{"compound": "WVO4", "space_group": "P21/c, no. 14", "method": "DFT-LDA", "magnetic moment per atom [μB per atom]": 0.3}
{"compound": "WMoN", "space_group": "R3m", "system": "at 3 GPa", "method": "DFT (PBEsol)", "volumetric change [%]": -0.835}
{"compound": "Mg2Ni2OF6", "space_group": "Fd-3m, no. 227", "method": "r2SCAN meta-GGA", "magnetic moment per atom [μB per atom]": 0.0}
{"compound": "PdBrCl", "space_group": "Cc, no. 9", "system": "ε_[100] = +2%, uniaxial", "method": "rev-vdW-DF2", "directionally averaged hole effective mass (harmonic mean) [m₀]": 1.888, "strain energy [meV atom⁻¹]": 0.532, "σ (uniaxial, tension positive) [GPa]": 0.445}
{"compound": "Cu2SSe", "space_group": "P3m1, no. 156", "system": "+0.75% biaxial strain parallel to (0001)", "method": "DFT-LDA", "electronic density of states near the Fermi level (within about 0.4 eV) [states/eV per atom]": 0.308, "strain energy [meV atom⁻¹]": 1.062, "avg. in-plane stress (+ = tension) [GPa]": 1.489}
{"compound": "TaRe", "space_group": "Cmmm", "method": "DFT-LDA", "heat of formation [eV atom⁻¹]": -0.2}
{"compound": "Y2NiSiS6", "space_group": "P4/mmm", "method": "MACE-MPA-0 (machine-learned potential)", "lowest optical phonon frequency at Γ (imaginary shown as negative) [cm^-1]": -158.0}
{"compound": "tungsten trisulphide (WS3)", "space_group": "Pm-3m, no. 221", "method": "PET-MAD-S 1.6 (machine-learned potential)", "remark": "without LO-TO splitting", "maximum zone-center phonon frequency (no LO-TO splitting) [cm^-1]": 356}
{"compound": "GeSe", "system": "sheet, -0.8% uniaxial strain in its plane, at right angles to a shortest lattice vector", "method": "DFT (PBE)", "electron effective mass [m₀]": 0.32}
{"compound": "WMoN2", "space_group": "Pmm2", "system": "-1.5% uniaxial strain along [100]", "method": "r2SCAN+SOC", "electronic density of states near the Fermi level (within about 0.2 eV) [states/eV per atom]": 0.510, "avg. Fermi velocity vF [10⁵ m/s]": 5.414}
{"compound": "Hf3P2S3", "space_group": "P-62m, no. 189", "system": "-1.5% biaxial strain parallel to (0001)", "method": "DFT (PBEsol)", "electronic density of states near the Fermi level (within about 0.2 eV) [states/eV per atom]": 0.174}
{"compound": "half-Heusler LiAuSb", "system": "ε_[110] = +3%, uniaxial", "method": "PET-MAD-S 1.6 (machine-learned potential)", "volume [Å³ per atom]": 22}